B3LYP-D4/C-PCM run on aqueous Ge-Si scission with HF2⁻ as the etching species (Ge(SiH3)(OH)F-SiH3 cluster for SiGe), 3 additional explicit water molecules, 1 M etchant, associative mechanism (remark: this method missed its lab check; ωB97M-V's barriers for Ge and SiGe are far above those from measured etch rates) finished: free energy difference at 25 °C between the two points that fix the ωB97M-V barrier (upper minus lower) = 158.5 kJ/mol
B3LYP-D4/C-PCM run on the aqueous cleavage of the Si-H bond of Si(SiH3)3-H (a cluster model of silicon) by water, 4 further explicit waters, in pure water, associative path (remark: this method missed its lab check) finished: free energy difference at 25 °C between the two points that fix the ωB97M-V barrier (upper minus lower) = 145.4 kJ/mol
B3LYP-D4/C-PCM run on Si–O bond cleavage in Si(OH)2F-OH via acid hydrolysis with H3O⁺ in water, 3 additional explicit water molecules, 1 M etchant, associative mechanism (remark: this method missed its lab check; probably too high, as the hydronium must stay beside the bond) finished: free energy difference at 25 °C between the two points that fix the ωB97M-V barrier (upper minus lower) = 61.6 kJ/mol
B3LYP-D4/C-PCM run on the aqueous oxidation of the Si-Si bond of Si(SiH3)(SnH3)(OH)-SiH3 (a cluster model of SiGeSn) by H2O2, 3 further explicit waters, etchant at 1 mol/L, multistep oxidation (remark: this method missed its lab check) finished: free energy difference at 25 °C between the two points that fix the ωB97M-V barrier (upper minus lower) = 98.9 kJ/mol
B3LYP-D4/C-PCM run on neutral aqueous hydrolysis of Sc(OH)F(H2O)–OSc(OH)2(H2O) (a cluster mimicking Sc2O3) at the Sc–O bond, model with 3 extra explicit waters, bond hydrolysis in pure water (remark: this method missed its lab check; the metal has fewer neighbors than in many solids, so may react far more easily than its film; the metal may hold too few waters; ωB97M-V's barriers on metals are below measured ones; forms with a further bridge, which can be much lower, were left out) finished: free energy difference at 25 °C between the two points that fix the ωB97M-V barrier (upper minus lower) = 34.2 kJ/mol
B3LYP-D4/C-PCM run on the aqueous cleavage of the Si-O bond of SiF-O at a corner of the cube Si8O12, whose other corners bear H (a cluster model of SiO2) by HF2⁻, 3 further explicit waters, etchant at 1 mol/L, associative path (remark: this method missed its lab check) finished: free energy difference at 25 °C between the two points that fix the ωB97M-V barrier (upper minus lower) = 62.3 kJ/mol
B3LYP-D4/C-PCM run on aqueous cleavage of the Ge-O bond of GeH(GeH3)2-OH (a cluster model of germanium) by acid hydrolysis with H3O⁺, 3 additional explicit water molecules, 1 M etchant, associative mechanism (remark: this method missed its lab check; rough, as its top isn't a saddle) finished: free energy difference at 25 °C between the two points that fix the ωB97M-V barrier (upper minus lower) = 25.7 kJ/mol
B3LYP-D4/C-PCM run on Si–Si bond cleavage in the silicon cluster model Si(OH)3-Si(OH)3 by HF2⁻ in aqueous solution, 3 additional explicit water molecules, 1 M etchant, associative mechanism (remark: this method missed its lab check) finished: free energy difference at 25 °C between the two points that fix the ωB97M-V barrier (upper minus lower) = 82.1 kJ/mol
B3LYP-D4/C-PCM run on wet-etch step in which aqueous HF2⁻ and NH4⁺ together break the Hf-O bond of the HfO2 model Hf(OH)3-OHf(OH)3, extra explicit H2O: 3, etchant: 1 mol/L, preassociated, pathway: metal binds incoming ligand first (remark: this method missed its lab check; the metal has fewer neighbors than in many solids, so may react far more easily than its film; the metal may hold too few waters; ωB97M-V's barriers on metals are below measured ones; forms with a further bridge, which can be much lower, were left out) finished: free energy difference at 25 °C between the two points that fix the ωB97M-V barrier (upper minus lower) = 54.9 kJ/mol
B3LYP-D4/C-PCM run on the aqueous cleavage of the Si-N bond of Si(NHSiH3)(OH)2-NHSiH3 (a cluster model of silicon nitride) by water (helped by NH3), 3 further explicit waters, etchant at 1 mol/L, associative path (remark: this method missed its lab check; ωB97M-V's Si-N barriers are far below those from measured etch rates) finished: free energy difference at 25 °C between the two points that fix the ωB97M-V barrier (upper minus lower) = 79.0 kJ/mol
B3LYP-D4/C-PCM run on aqueous oxidation of the Ge-Ge bond of Ge(OGeH3)2(GeH3)-GeH3 (a cluster model of germanium under its native oxide) by H2O2, microsolvated by 3 additional H2O, c(etchant) = 1 mol/L, oxidation in multiple steps (remark: this method missed its lab check; ωB97M-V's barriers for Ge and SiGe are far above those from measured etch rates) finished: free energy difference at 25 °C between the two points that fix the ωB97M-V barrier (upper minus lower) = 115.2 kJ/mol
B3LYP-D4/C-PCM run on the aqueous cleavage of the Si-N bond of Si(OH)3-NHSi(NH2)3 (a cluster model of silicon nitride) by H3PO4, 3 further explicit waters, etchant at 1 mol/L, associative path (remark: this method missed its lab check; ωB97M-V's Si-N barriers are far below those from measured etch rates) finished: free energy difference at 25 °C between the two points that fix the ωB97M-V barrier (upper minus lower) = 66.4 kJ/mol